First-principles data

GGA-PBEsol gives La2Mn17 in R-3m (remark: doubtful) an E$_f$ of 0.07 eV atom⁻¹.